Calculated properties

With r2SCAN+rVV10, we obtain for FrGdS4 (space group P4/nbm) an electron DOS effective mass of 2.5 m0, an effective density of states for electrons at T = 300 K of 1e+20 cm⁻³, a splitting between the lowest CB and the next like-spin CB of 0.24 eV, an effective hole mass of 0.58 m0, a m*_DOS,h of 1.4 m0 and a Nv at 300 K of 4.3e+19 cm⁻³.

Calculations on N2PtSe2 (space group C2/m) with r2SCAN+rVV10 yield a compression modulus of 22 GPa.

Calculations on Ge3Mg2Rh2 (space group C2/m) with r2SCAN yield a 46 component of the elastic stiffness tensor in Voigt notation of -2.6 GPa.

With r2SCAN+U, we obtain for O6Sr2VZr (space group Pnma) an average volume per atom of 12.8 Å^3/atom.

Calculations on CrMgMn3O8 (space group Cm) with r2SCAN+U yield a distance to the convex hull of 47 meV atom⁻¹ and a density of 4.31 g/cm³.

Calculations on Bi2In3La (space group C2/c) with r2SCAN+rVV10 yield a N(EF) of 0.49 per eV per atom.

With r2SCAN, we obtain for Mn3RuSc2 (space group P6_3/mmc) a R at λ = 450 nm of 51 %, a R at λ = 550 nm of 55 %, a R at λ = 633 nm of 59 % and a R at λ = 650 nm of 59 %.

Calculations on Ti2FeGa3 (space group P63/mmc) with r2SCAN yield an average partial charge on titanium by Bader partitioning of 1.14 e, an average partial charge on iron by Bader partitioning of -0.52 e and an average partial charge on gallium by Bader partitioning of -0.58 e.

Calculations on Ti5MoIr4 (space group P4/mmm) with r2SCAN yield an average volume per atom of 15.0 Å^3/atom.

With r2SCAN+rVV10 shifted to the HSE06 gap, we obtain for Na3Ba2NpS6 (space group C2/m) a n(0) of 2.23, a clamped-ion dielectric permittivity ε(∞) of 4.96, an index of refraction at 589 nm of 2.46, a birefringence in the long-wavelength limit of 0.076, a birefringence Δn at 589 nm of 0.131 and a photon energy at which the direct absorption coefficient reaches 1 μm⁻¹ of 2.23 eV.

With r2SCAN, we obtain for BaSr3In4 (space group P4/mmm) a L* value of 81, a CIE 1976 a* coordinate of 1, a colour coordinate b* of -5 and a C* (CIELAB color) of 5.

Calculations on Ag5Mg3 (space group P4/mmm) with r2SCAN yield a bulk resistivity times mean free path along the axis where the product is largest of 12.2 ×10⁻¹⁶ Ω m².

With r2SCAN+rVV10 shifted to the HSE06 gap, we obtain for CaCl6RbSb (space group P312) a refractive index at 589 nm (E ⊥ c) of 1.87 and a RI at 589 nm (along c) of 1.85.

With r2SCAN, we obtain for O5RuSr2 (space group Pnma) an E(VB) − E(VB−1) in the spin channel of the valence-band maximum of 0.00 eV.

With r2SCAN, we obtain for Ca2Cu4Ga3 (space group Cmce) an unscreened intraband plasma energy of 4.70 eV, a lowest bare plasma energy over all polarisations of 4.65 eV, a position of the lowest plasmon resonance of 12.89 eV, a plasmonic quality factor −ε1/ε2 at 633 nm of 1.3, a total solar absorptance of an opaque surface of 26 % and a T_lum (film thickness 10 nm) of 33 %.

With r2SCAN, we obtain for Cu4Er3Ge4 (space group Immm) an Er 5d PDOS at EF (states/eV/Er atom) of 0.30, a Cu 3d PDOS at EF (states/eV/Cu atom) of 0.080, a Ge 4s PDOS at EF (states/eV/Ge atom) of 0.011 and a Ge 4p PDOS at EF (states/eV/Ge atom) of 0.16.

With r2SCAN, we obtain for LiPbBrF2 (space group Cmcm) a hole effective mass along the a axis of 1.3 m0, a hole mass parallel to the c-axis of 2.1 m0 and a mh* (∥ b) of 6.5 m0.

With r2SCAN+rVV10, we obtain for K2PuTe4Y (space group P2/m) a potassium 3p occupation number per atom of 6.0, an occupied K 3p band center relative to the valence band maximum of -14.00 eV, an yttrium 4d occupation number per atom of 1.8, a plutonium 6d occupation number per atom of 2.1, a plutonium 5f occupation number per atom of 5.3 and an occupied Pu 5f band center relative to the valence band maximum of -0.71 eV.

With r2SCAN, we obtain for Cu2ZrSe2S (space group C2/m) an electron effective mass along the b axis of 0.35 m0, an effective mass of electrons at an angle of 24° to [101] of 0.97 m0 and an effective mass of electrons at an angle of 28° to [10−1] of 2.4 m0.

Calculations on As3Pd6Sr2 (space group P-62m) with r2SCAN yield a R at λ = 450 nm of 51 %, a R at λ = 550 nm of 51 %, a R at λ = 633 nm of 52 % and a R at λ = 650 nm of 52 %.

With r2SCAN, we obtain for AuPtSr4 (space group P4/mmm) an Im ε_inter at ħω = 0.5 eV of 16, an Im ε_inter at ħω = 0.75 eV of 22, an Im ε_inter at ħω = 1 eV of 23, an Im ε_inter at ħω = 1.25 eV of 23, an Im ε_inter at ħω = 1.5 eV of 25 and an Im ε_inter at ħω = 2 eV of 12.

Calculations on Ba2IrLaO6 (space group Fm-3m) with r2SCAN yield a site-projected magnetic moment of Ir of 0.87 μ_B and a site-projected magnetic moment of O of 0.11 μ_B.

Calculations on Ca6RhTe2 (space group P-62m) with r2SCAN+rVV10 yield a density of states at the Fermi level with spin-orbit coupling of 0.28 per eV per atom.

Calculations on beta-AuSe (space group C2/m) with r2SCAN yield a L* value of 66, a CIE 1976 a* coordinate of 0.00, a colour coordinate b* of 2 and a C* (CIELAB color) of 2.

With r2SCAN+rVV10, we obtain for Cl2Hg3O (space group P-1) a computed Eg^dir of 2.40 eV and a computed Eg^SOC of 2.30 eV.

Calculations on C15H9NO3 (space group P21) with r2SCAN+rVV10 yield an electron DOS effective mass of 3.3 m0, an effective density of states for electrons at T = 300 K of 1.5e+20 cm⁻³, an energy distance from the lowest conduction band to the next of 0.00 eV, an effective hole mass of 21 m0, a m*_DOS,h of 11 m0 and a Nv at 300 K of 9.5e+20 cm⁻³.

Calculations on CaZrMn4Si4 (space group P4/mmm) with r2SCAN yield an abs(CQ) for Zr of 18.2 MHz, a Zr NQR frequency ν_NQR (highest line) of 5.47 MHz, an EFG Vzz (Mn) of 1.86 ×10²¹ V/m², a ηQ(Mn) of 0.30, an abs(CQ) for Mn of 14.8 MHz and a Mn NQR frequency ν_NQR (highest line) of 4.37 MHz.

With r2SCAN with spin–orbit coupling, we obtain for AlAs3CsH5O12 (space group Cc) a spin splitting of the valence band of 0.00 meV and a conduction-band spin splitting of 0.00 meV.

With r2SCAN+rVV10, we obtain for GeHfTe4 (space group Cmc2_1) an in-plane electron mass of 0.36 m0, an electron DOS effective mass of 0.67 m0, an effective density of states for electrons at T = 300 K of 1.4e+19 cm⁻³, an energy distance from the lowest conduction band to the next of 0.00 eV, an effective hole mass of 0.46 m0 and an in-plane hole mass of 0.44 m0.

With r2SCAN+U, we obtain for F5FeMo (space group C2/c) a density of 4.05 g/cm³.

Calculations on CaHf2N4Sc (space group Imma) with r2SCAN yield a Ca 3d PDOS at EF (states/eV/Ca atom) of 0.11, a Sc 3d PDOS at EF (states/eV/Sc atom) of 0.34, a Hf 5d PDOS at EF (states/eV/Hf atom) of 0.24 and a N 2p PDOS at EF (states/eV/N atom) of 0.051.

With HSE06, we obtain for FrNiP3O9 (space group R32) a computed Eg^dir of 6.21 eV and a computed Eg^SOC of 6.18 eV.